First-principles data

formula & space group & functional & net spin moment [μB/atom] \\
\hline
tetragonal potassium copper hydride (KCuH2) & I-42d & HSE06 & 0.00 \\
tetragonal Ba-Pt-Al compound BaPt3Al4 & P4/mmm & r2SCAN & 0.00 \\
monoclinic lead hafnium fluoride (PbHfF8) & C2/m & r2SCAN+rVV10 & 0.00 \\
orthorhombic Ca(OH)2 & Pnma & r2SCAN & 0.00 \\